DFT results

[DFT-r2SCAN] bismuth at the coincidence-lattice interface between Mo(110) and bcc Ta(110), one impurity atom per 0.63 nm², near-coincidence match of 9:8 surface cells, in-plane rotation 19.5°, misfit accommodated by straining the tantalum 1.1% and 1.1% (remark: not checked against measurements; an idealized interface, with no sites tried inside the Ta; an atom of the conductor has entered the other material): ΔE_seg (free surface) for a solute moving from a bulk Mo substitutional site onto the Mo fracture surface, negative if bound = -5.22 eV